A two-dimensional structure of Ga₂TeSe (R3m) (1 monolayer) was studied in HSE06@PBE (remark: doubtful), where its ionization energy equals 5.4 eV. InNi₄Sb (P6̄m2) was studied in PET-OMat-S (machine-learned potential), where its second-order elastic constant C44 equals 20.20 GPa. Within HSE06@PBE, the (10-10) surface of 6H-ZnS (P63mc) (4.4 Å film) is found to have a theoretical bandgap of 1.8 eV. Experimentally, bulk ZnS (6H, P63mc) has a band gap of 3.84 eV. SnGe₂Sb₆S₃Te₉ (Cm) was studied in PET-OMat-S (machine-learned potential) (remark: doubtful: it includes the strain energy of another functional's geometry), where its formation energy referenced to the R3m phases of GeSb₂STe₃ and SnSb₂STe₃ equals -0.492 meV per atom.